Computed values

At the SevenNet-0 (machine-learned potential) level, cubic Ba$_2$TiSnO$_6$ [Fm$\bar{3}$m] shows a heat of formation of -2.69 eV atom⁻¹. At the DFT (r2SCAN) level, Zn6SSe2Te3 [Pmm2] shows a static dielectric constant of 10.2. At the hybrid DFT (HSE06) level, tetragonal FePd$_5$Sb [P4/mmm] ([110] axis strained uniaxially by -0.75%) shows a net spin moment of 0.00 Bohr magnetons per atom. At the DFT-PBEsol level, monoclinic Pd$_2$Cd [C2/m] shows a cell volume per atom of 15.8 Å^3/atom.